formula  space group  case  functional  remark  result
α-Ge  -  substitutional S dopant next to a substitutional Ga dopant, N↑ − N↓ equivalent to 1 μB at q = 0 and 0 μB at q = -1  DFT-HSE06  it has rearranged away from the named sites; one vibration describes it poorly; such barriers missed their lab check, and real ones can be far lower  classical electron trapping barrier from configuration-coordinate potential energy curves, defect charge 0 before capture 0.07 eV
rutile TiO2  P42/mnm  Pt dopant on a Ti site, N↑ − N↓ equivalent to 0 μB at q = 0 and 1 μB at q = -1  DFT-r2SCAN  depends on the cell's size; the host also self-traps holes; such barriers missed their lab check, and real ones can be far lower  classical hole-capture energy barrier from the crossing of the configuration-coordinate curves, initial charge -1 1.00 eV
wurtzite AlN  -  Os dopant on an Al site, N↑ − N↓ equivalent to 0 μB at q = +1 and 1 μB at q = 0  DFT-r2SCAN  from an extrapolated curve; such barriers missed their lab check, and real ones can be far lower  classical electron trapping barrier from configuration-coordinate potential energy curves, defect charge +1 before capture 0.85 eV
β-Si3N4  -  Ge dopant on a Si site next to a Ge dopant on a Si site, spin magnetic moments of 1 and 0 μB in charge states -1 and -2, respectively, metastable in charge state -2  DFT-HSE06  one charge is never the lowest (negative U); such barriers missed their lab check, and real ones can be far lower  classical electron trapping barrier from configuration-coordinate potential energy curves, defect charge -1 before capture 0.11 eV; Marcus-theory energy barrier to electron capture, initial charge -1 0.10 eV; non-radiative hole-capture barrier by Marcus theory, starting from charge state -2 2.31 eV
bixbyite In2O3  -  Ag dopant on an In site, at the In site with 6 O neighbors (average distance 2.19 Å), spin moment 0 μB in the 0 charge state and 1 μB in the -1 charge state  DFT-HSE06  the host also self-traps holes; such barriers missed their lab check, and real ones can be far lower  classical hole-capture energy barrier from the crossing of the configuration-coordinate curves, initial charge -1 0.33 eV; non-radiative hole-capture barrier by Marcus theory, starting from charge state -1 0.20 eV
4H-SiC  P63mc  Si antisite on the C site next to a Mg dopant on a Si site, Si on h and C on k, m = 1 μB at charge +1, m = 0 μB at charge 0, q = 0 in a metastable configuration  DD-r²SCAN  it has rearranged away from the named sites; one charge is never the lowest (negative U); such barriers missed their lab check, and real ones can be far lower  classical electron trapping barrier from configuration-coordinate potential energy curves, defect charge +1 before capture 1.83 eV; Marcus-theory energy barrier to electron capture, initial charge +1 1.42 eV
hexagonal La2O3  P-3m1  Fe dopant on a La site, N↑ − N↓ equivalent to 7 μB at q = +2 and 6 μB at q = +1  DD-r²SCAN  one vibration describes it poorly; the host also self-traps holes; from an extrapolated curve; such barriers missed their lab check, and real ones can be far lower  classical hole-capture energy barrier from the crossing of the configuration-coordinate curves, initial charge +1 0.00 eV
monoclinic HfO2  -  O monovacancy next to a S dopant on an O site, 3-fold Hf-coordinated O site (mean distance 2.08 Å) and 3-fold Hf-coordinated O site (mean distance 2.08 Å), total magnetic moment 1 μB for q = +1 and 0 μB for q = 0, metastable configuration for q = 0  DD-r²SCAN  such barriers missed their lab check, and real ones can be far lower  classical electron trapping barrier from configuration-coordinate potential energy curves, defect charge +1 before capture 0.17 eV; Marcus-theory energy barrier to electron capture, initial charge +1 0.12 eV
ordered Hf0.5Zr0.5O2  Pc  native O interstitial, N↑ − N↓ equivalent to 1 μB at q = -1 and 0 μB at q = -2  DD-r²SCAN  one charge is never the lowest (negative U); such barriers missed their lab check, and real ones can be far lower  classical electron trapping barrier from configuration-coordinate potential energy curves, defect charge -1 before capture 0.69 eV; Marcus-theory energy barrier to electron capture, initial charge -1 0.92 eV
zinc-blende GaAs  F-43m  C on As's site next to a vacancy of Ga, net spin 2 μB at charge -2 and 1 μB at charge -3  DFT-r2SCAN  the pair isn't bound at some charges; such barriers missed their lab check, and real ones can be far lower  classical electron trapping barrier from configuration-coordinate potential energy curves, defect charge -2 before capture 0.16 eV; Marcus-theory energy barrier to electron capture, initial charge -2 0.27 eV; non-radiative hole-capture barrier by Marcus theory, starting from charge state -3 0.44 eV
wurtzite GaN  -  H in an interstitial position next to an O dopant on a N site, spin magnetic moments of 1 and 0 μB in charge states +1 and 0, respectively, metastable in charge state 0  DFT-HSE06  one charge is never the lowest (negative U); the pair isn't bound at some charges; such barriers missed their lab check, and real ones can be far lower  classical electron trapping barrier from configuration-coordinate potential energy curves, defect charge +1 before capture 0.09 eV; Marcus-theory energy barrier to electron capture, initial charge +1 0.10 eV; classical hole-capture energy barrier from the crossing of the configuration-coordinate curves, initial charge 0 1.46 eV; non-radiative hole-capture barrier by Marcus theory, starting from charge state 0 1.51 eV
beta-Ga2O3  C2/m  S on O's site next to a vacancy of Ga, on the Ga site with 4 O neighbours at a mean 1.84 Å and the O site with 3 Ga neighbours at a mean 1.87 Å, net spin 0 μB at charge +3 and 1 μB at charge +2  DFT-r2SCAN  it has rearranged away from the named sites; the same atoms are lower as another defect; one charge is never the lowest (negative U); one vibration describes it poorly; the host also self-traps holes; such barriers missed their lab check, and real ones can be far lower  classical hole-capture energy barrier from the crossing of the configuration-coordinate curves, initial charge +2 0.17 eV
diamond cubic Si  -  substitutional Sb dopant next to a substitutional C dopant, N↑ − N↓ equivalent to 0 μB at q = +1 and 1 μB at q = 0  DFT-r2SCAN  the pair isn't bound at some charges; such barriers missed their lab check, and real ones can be far lower  classical hole-capture energy barrier from the crossing of the configuration-coordinate curves, initial charge 0 0.04 eV
α-Al2O3  R-3c  C on O's site, net spin 1 μB at charge +1 and 2 μB at charge 0  DFT-r2SCAN  one charge is never the lowest (negative U); a lower electronic state was found; one vibration describes it poorly; from an extrapolated curve; such barriers missed their lab check, and real ones can be far lower  classical electron trapping barrier from configuration-coordinate potential energy curves, defect charge +1 before capture 0.02 eV
wurtzite ZnO  P63mc  C dopant on an O site, N↑ − N↓ equivalent to 0 μB at q = +4 and 1 μB at q = +3  DFT-HSE06  the same atoms are lower as another defect; one charge is never the lowest (negative U); an unsure charge correction; such barriers missed their lab check, and real ones can be far lower  classical hole-capture energy barrier from the crossing of the configuration-coordinate curves, initial charge +3 0.01 eV
BN  F-43m  interstitial B, net spin 0 μB at charge +1 and 1 μB at charge 0, in a metastable form at charge +1  HISS  the carrier changes its orbital on the way; one vibration describes it poorly; from an extrapolated curve; such barriers missed their lab check, and real ones can be far lower  classical hole-capture energy barrier from the crossing of the configuration-coordinate curves, initial charge 0 0.98 eV
cubic BAs  -  Mn dopant on a B site, N↑ − N↓ equivalent to 3 μB at q = +1 and 4 μB at q = 0  DFT-r2SCAN  may be a broken-symmetry spin state; such barriers missed their lab check, and real ones can be far lower  classical hole-capture energy barrier from the crossing of the configuration-coordinate curves, initial charge 0 0.00 eV; non-radiative hole-capture barrier by Marcus theory, starting from charge state 0 0.00 eV
InGaZnO4  P2/m  Ga monovacancy next to a Zn antisite on the Ga site, cation-ordered cell, M = 1 μB at charge -1, M = 0 μB at charge -2  HISS  one charge is never the lowest (negative U); the spin is unsure; the pair isn't bound at some charges; from an extrapolated curve; such barriers missed their lab check, and real ones can be far lower  classical hole-capture energy barrier from the crossing of the configuration-coordinate curves, initial charge -2 0.22 eV
zinc-blende CdTe  F-43m  Ge dopant on a Cd site, N↑ − N↓ equivalent to 0 μB at q = +2 and 1 μB at q = +1  DFT-HSE06  from an extrapolated curve; such barriers missed their lab check, and real ones can be far lower  classical electron trapping barrier from configuration-coordinate potential energy curves, defect charge +2 before capture 0.26 eV